{"formula": "TiGe2", "sg": "Fddd, #70", "case": "shear displacement of 1/2[01-1] across the (011) slip plane, between atomic planes 2.18 Å apart, axes b < a < c", "xc": "r2SCAN", "remark": "not checked against measurements", "unstable SFE with out-of-plane relaxation only [mJ/m²]": 1361, "u_max/u_slip on the γ-line, with relaxation only perpendicular to the slip plane": 0.31, "ideal shear strength (atoms relaxed only normal to the slip plane) [GPa]": 14.12}